First-principles data

1. aluminum zirconium carbide (Al4Zr2C5) [#12], In_Al center (site 1 of 2), substituted fraction x = 1/12: SG4 average DOS within approximately ±0.4 eV of the Fermi level 0.171 states/eV per atom
2. gold indium germanide (Au5InGe) [#123], Zn_In center, substituted fraction x = 1/4: DFT-HSE06 average DOS within approximately ±0.4 eV of the Fermi level 0.264 states/eV per atom
3. Pt3NiCuAl7 [Amm2], neutral Pt vacancy (next to 7 Al and 1 Ni), 24-atom cell: DFT-HSE06 average DOS within approximately ±0.4 eV of the Fermi level 0.299 states/eV per atom
4. intermetallic Co4Pd3Ni3 [#156], In_Pd center (site 1 of 3), 16.7% In doping: DFT-r2SCAN average DOS within approximately ±0.4 eV of the Fermi level 0.975 states/eV per atom, spin polarization P close to the Fermi level -69.31 %, net magnetic moment of the simulation cell (spin only) 21.39 μB, highest spin magnetic moment among all atomic sites 2.147 μB
5. Zr7C3N4 [Cm], As substituting for N (site 2 of 4), 1 in 12: N12 average DOS within approximately ±0.4 eV of the Fermi level 0.258 states/eV per atom
6. strontium bismuth oxide (Sr3BiO6) [#148], Sb_Bi center, substituted fraction x = 1/4: DFT (LDA) average DOS within approximately ±0.4 eV of the Fermi level 0.983 states/eV per atom
7. intermetallic Ti6IrBi [#200]: DFT-r2SCAN average DOS within approximately ±0.4 eV of the Fermi level 1.041 states/eV per atom
8. TiWMo2Co12 [P-6m2]: OFR2 average DOS within approximately ±0.4 eV of the Fermi level 0.915 states/eV per atom
9. intermetallic ScTiCu4Al2 [#123], Cu_Al^× center (8-fold site), 32-atom host supercell: DFT-r2SCAN average DOS within approximately ±0.4 eV of the Fermi level 0.350 states/eV per atom
10. Cs2NbBr2I4 [I4/mmm]: DFT (LDA) average DOS within approximately ±0.4 eV of the Fermi level 0.791 states/eV per atom
11. In2Al4N3P3 [P1], Cd substituting for In (site 1 of 2), 1 in 4: DFT-HSE06 average DOS within approximately ±0.4 eV of the Fermi level 0.096 states/eV per atom
12. intermetallic La2CuZn4Al3 [#115]: HISS average DOS within approximately ±0.4 eV of the Fermi level 0.383 states/eV per atom, arithmetic mean of the Voigt and Reuss shear moduli 45.79 GPa, Young's modulus (Voigt–Reuss–Hill average) 114.3 GPa, C11 141.0 GPa, C12 28.06 GPa, C13 57.36 GPa